Calculations on a sheet of GaS (+1.2% biaxial strain in its plane) with DFT (PBE) yield a CBM depth below vacuum of 4.25 eV.